Calculated properties

TASK on r2SCAN geometries predicts that yttrium-doped R3m InGaZnO₄ with a dopant concentration of 3.1×10²¹ cm⁻³ (25% of the gallium sites) (ordered uncharged dopants in a crystal with separate gallium and zinc layers, r2SCAN-optimized lattice of the undoped material, spin-orbit effects ignored) (remark: not checked against measurements) has a computed intrinsic band gap of the host material of 2.669 eV and a computed HOMO–LUMO gap of the doped supercell over the sampled k-points of 2.868 eV.
DFT-r2SCAN gives Si (Fd-3m) with Bi on 1.56% of the Si sites (7.7×10²⁰ cm⁻³) (periodic array of neutral dopants, at the undoped r2SCAN lattice, no spin-orbit coupling) (remark: not checked against measurements) a computed intrinsic band gap of the host material of 0.779 eV.
DFT-r2SCAN predicts that 4H-SiC (space group P6₃mc) in which P replaces 6.25% of the C atoms (3.0×10²¹ cm⁻³) (charge-neutral periodic doping, hexagonal site bonded to 4 silicon atoms, cell fixed to the undoped r2SCAN lattice, dopant site symmetry 3m, no spin-orbit interaction) (remark: not checked against measurements) has a computed intrinsic band gap of the host material of 2.605 eV.
TASK on r2SCAN geometries gives the F-43m phase of InAs with C-for-As substitution at 6.25% of the As positions (doping level 1.1×10²¹ cm⁻³) (periodic dopant array, charge state q = 0, cell fixed to the undoped r2SCAN+rVV10 lattice, no SOC) (remark: not checked against measurements) a computed intrinsic band gap of the host material of 0.674 eV.
LAK on r2SCAN geometries gives InP (F-43m) at a substitutional Bi doping level of 6.1×10²⁰ cm⁻³ (P-site dopant fraction x = 3.12%) (periodic dopant array, charge state q = 0, cell fixed to the undoped r2SCAN+rVV10 lattice, no SOC) (remark: not checked against measurements) a computed intrinsic band gap of the host material of 1.599 eV and a computed HOMO–LUMO gap of the doped supercell over the sampled k-points of 1.455 eV.